Simulation summary

Within r²SCAN with HSE06 band edges, the Ca5Ag3/Si(001) interface (remark: this method failed its lab check) is found to have an electron injection barrier of 0.02 eV and a hole injection barrier of 1.10 eV. Within r²SCAN+rVV10 with HSE06 band edges, monolayer MoTe2 on Cd(10-10) (remark: this method failed a lab check: a barrier's change between two contacts, against spectra) is found to have an electron injection barrier of 0.471 eV and a hole injection barrier of 0.905 eV. Within r²SCAN with HSE06 band edges, SnP3 on AlN(000-1) (remark: this method failed its lab check) is found to have an electron injection barrier of 2.02 eV and a hole injection barrier of 3.59 eV. the ScRh/4H-SiC(0001) interface was studied in r²SCAN with HSE06 band edges (remark: this method failed its lab check), where its electron injection barrier equals 1.36 eV and its hole injection barrier equals 1.77 eV. Within r²SCAN with hybrid band edges, a Si channel with an amorphous CaHfO3 dielectric (remark: a learned potential made the glass; this method failed its lab check) is found to have a CBO (barrier for electrons) of 1.688 eV and a VBO (barrier for holes) of 3.138 eV. Within r²SCAN+rVV10 with HSE06 band edges, P-62m TaN(10-10) on top of Pmc21 ScAlN2(100) [wurtzite (11-20)] (remark: this method failed a lab check: a barrier's change between two metals on one substrate) is found to have an electron injection barrier of 1.46 eV and a hole injection barrier of 2.75 eV. lithium niobate-type LiTaO3(11−20) with a TiAl(101) overlayer was studied in r²SCAN+rVV10 with HSE06 band edges, where its electron injection barrier equals 1.04 eV. Within r²SCAN with HSE06 band edges, the TaPt3/GaN(10-10) interface (remark: this method failed its lab check) is found to have an electron injection barrier of 0.95 eV and a hole injection barrier of 2.20 eV. Within r²SCAN with HSE06 band edges, NiGe on c-BN(001) (remark: this method failed its lab check) is found to have an electron injection barrier of 3.39 eV and a hole injection barrier of 2.39 eV. Fm-3m Rh(100) on top of Fm-3m CaO(100) was studied in r²SCAN+rVV10 with HSE06 band edges (remark: this method failed a lab check: a barrier's change between two metals on one substrate), where its electron injection barrier equals 2.52 eV and its hole injection barrier equals 2.79 eV. Fm-3m PtSn2(111) on top of Cmce Bi2TeO6(010) was studied in r²SCAN+rVV10 with HSE06 band edges (remark: this method failed a lab check: a barrier's change between two metals on one substrate), where its electron injection barrier equals 0.40 eV and its hole injection barrier equals 2.56 eV. β-YF3-type YF3(111) with a Pt(001) overlayer was studied in r²SCAN+rVV10 with HSE06 band edges, where its electron injection barrier equals 5.06 eV. the TiGe2/O-terminated diamond(001) interface was studied in r²SCAN with HSE06 band edges (remark: this method failed its lab check), where its electron injection barrier equals 2.88 eV and its hole injection barrier equals 2.42 eV. Within r²SCAN+rVV10 with HSE06 band edges, the Ir(100)/1L MoSi2N4 junction (remark: this method failed a lab check: a barrier's change between two contacts, against spectra) is found to have an electron injection barrier of 1.265 eV and a hole injection barrier of 1.112 eV. Within r²SCAN with HSE06 band edges, the PdSb/AlP(001) interface (remark: this method failed its lab check) is found to have an electron injection barrier of 0.85 eV and a hole injection barrier of 1.41 eV. Within r²SCAN+rVV10 with HSE06 band edges, Fd-3m MgCu2(111) on top of P-3m1 ZrSe2(0001) (remark: this method failed a lab check: a barrier's change between two metals on one substrate) is found to have an electron injection barrier of 0.13 eV and a hole injection barrier of 0.71 eV.